DFT results

monoclinic Rb2MnV2O7 in C2/m
functional: r2SCAN+U
calculated density: 3.68 g/cc
formation energy ΔE_cp relative to the most competing phases: 19 meV/atom

LiNiO2 in C2
functional: r2SCAN+U
mass loss as O2 in the first decomposition step: 8.2 %

tetragonal Cs2MgF4 in I4/mmm
functional: HSE
theoretical min. direct gap: 8.38 eV
calculated density: 4.59 g/cc
formation energy ΔE_cp relative to the most competing phases: 5 meV/atom

Sr2InTcO6 in P4/m
functional: r²SCAN
theoretical min. direct gap: 0.47 eV

AgSnF8 in C2/m
functional: GGA-PBE
site magnetic moment (max.): 0.35 μB
saturation magnetization: 0.00 T
energy gain of the FM state over the most stable alternative spin configuration: -3 meV per magnetic atom

monoclinic Na2CS3 in C2/c
functional: r²SCAN
magnetization M: 0.00 μ_B/atom

trigonal LiBF4 in P3121
functional: r²SCAN
calculated density: 2.13 g/cc
cohesive energy: 5.05 eV/atom
lab value: density = 1.967 g/cm³

tetragonal Bi2CdO2Se2 in P42/nmc
functional: r2SCAN+rVV10
theoretical band gap: 1.42 eV

tetragonal AcI3 in I4/m
functional: r²SCAN
mean atomic volume: 52.9 Å^3/atom

α-NaVO3
functional: GGA-PBE
heat of formation: -2.33 eV/atom
lab value: formation enthalpy = -1151 kJ/mol, or -2.3868 eV/atom (298 K)

cubic NaLi2P in Fm-3m
functional: HSE
theoretical min. direct gap: 3.20 eV

monoclinic Ga3AsS3 in Cm
functional: the RPA on the volume (on PBEsol's orbitals)
RPA atomic volume: 22.16 Å^3/atom

tetragonal TlAgI2 in I4/mcm
functional: GGA-PBE
theoretical band gap: 1.55 eV

tetragonal RuPd2Be2 in I4/mmm
functional: r²SCAN
site magnetic moment (max.): 0.49 μB
saturation magnetization: 0.12 T
absolute spin polarisation at the Fermi level: 25 %
energy gain of the FM state over the most stable alternative spin configuration: 0.0 meV per magnetic atom

orthorhombic UCoNi in Cmcm
functional: r²SCAN
site magnetic moment (max.): 1.62 μB
saturation magnetization: 0.17 T
absolute spin polarisation at the Fermi level: 26 %
energy gain of the FM state over the most stable alternative spin configuration: -43 meV per magnetic atom

orthorhombic NiPd3O6 in Immm
functional: r2SCAN+U
mean atomic volume: 10.8 Å^3/atom

orthorhombic BaLu2O4 in Pnma, no spin
functional: HSE
theoretical band gap: 4.71 eV

monoclinic Cu2Fe4S7 in C2
functional: r²SCAN
heat of formation: -0.51 eV/atom

Ta3Os in P4/mmm
functional: r²SCAN
mean atomic volume: 16.9 Å^3/atom

B2 VTc
functional: r²SCAN
shear modulus: 137 GPa
elastic modulus: 352 GPa

tetragonal Ca2BeSc2N4 in I4/mmm
functional: r²SCAN
heat of formation: -1.48 eV/atom

tetragonal Mo2RuB2 in P4/mbm
functional: r²SCAN
shear modulus: 160 GPa
elastic modulus: 412 GPa

orthorhombic LiMnFeO3 in C2221
functional: r2SCAN+U
site magnetic moment (max.): 3.95 μB
saturation magnetization: 0.00 T
energy gain of the FM state over the most stable alternative spin configuration: -250 meV per magnetic atom

monoclinic BaSrHg2O4 in C2/m
functional: r2SCAN+rVV10
heat of formation: -1.83 eV/atom

orthorhombic CsSrBr3 in Pnma
functional: r2SCAN+rVV10
calculated density: 3.84 g/cc
cohesive energy: 3.72 eV/atom

antiperovskite Mn3IrN in Pm-3m, double counting: fixed, kelvin: 600
functional: PBEsol+DMFT at 600 K with a fixed double counting
minimum of the magnetic-ion character at the VBM and at the CBM (DMFT, 0 if gapless or if the gap is set by a wide band): 0.0 %

trigonal Ba2SiO4 in P-3m1
functional: HSE
theoretical min. direct gap: 5.52 eV

chalcopyrite BeGeN2
functional: HSE
mean atomic volume: 9.1 Å^3/atom

SrCaF4 in P4/nmm
functional: r²SCAN
heat of formation: -4.20 eV/atom

triclinic Ba2LuF7 in P-1
functional: DD-r2SCANH with spin-orbit coupling
DD-r²SCANH direct–fundamental gap difference E_g,dir − E_g: 0.00 eV

Hf2TaN3 in P63/mmc
functional: r²SCAN
magnetization M: 0.00 μ_B/atom

Na3Ag2Cu(CN)6 in C2/m
functional: r²SCAN
calculated density: 2.76 g/cc
cohesive energy: 4.88 eV/atom